First-principles data

r2SCAN run on orthorhombic Pd₄Tm₃Ge₄ (space group #71) finished: plasma energy = 3.08 eV, rms Fermi velocity ⟨v_F²⟩^(1/2) = 3.37 ×10⁵ m/s, bulk resistivity × electron mean free path = 20.4 ×10⁻¹⁶ Ω m², minimum plasma frequency = 2.52 eV, ω_p,max = 3.62 eV, resistivity × MFP along the best axis = 16.5 ×10⁻¹⁶ Ω m²
r2SCAN+U run on cubic Fe₃MnSr₄O₁₂ (space group #229) finished: absorptive part of the interband relative permittivity at 0.5 eV = 20, absorptive part of the interband relative permittivity at 0.75 eV = 10, absorptive part of the interband relative permittivity at 1 eV = 5.1, absorptive part of the interband relative permittivity at 1.25 eV = 4.2, absorptive part of the interband relative permittivity at 1.5 eV = 4.5, absorptive part of the interband relative permittivity at 2 eV = 4.0